According to RPBE, helium diffusing interstitially in fluorite-type CoSi2 (path: the lowest for long-range travel) (remark: not checked against measurements) has a lowest principal component of the activation elastic dipole tensor, transition state minus the orientation average of the ground state (positive if the crystal expands) of 7.6 eV, a middle eigenvalue of ΔP = P_saddle − ⟨P_ground state⟩, with ⟨ ⟩ the average over orientations (positive for lattice expansion) of 8.0 eV and a largest principal value of the saddle-point elastic dipole tensor relative to the orientationally averaged ground-state dipole tensor (positive for lattice expansion) of 11.3 eV. According to PBEsol, titanium diffusing interstitially in alpha-Ge (path: the lowest for long-range travel, charge +1) (remark: the same calculation in r2SCAN missed its lab check) has a lowest principal component of the activation elastic dipole tensor, transition state minus the orientation average of the ground state (positive if the crystal expands) of 5.6 eV, a middle eigenvalue of ΔP = P_saddle − ⟨P_ground state⟩, with ⟨ ⟩ the average over orientations (positive for lattice expansion) of 5.6 eV and a largest principal value of the saddle-point elastic dipole tensor relative to the orientationally averaged ground-state dipole tensor (positive for lattice expansion) of 7.7 eV.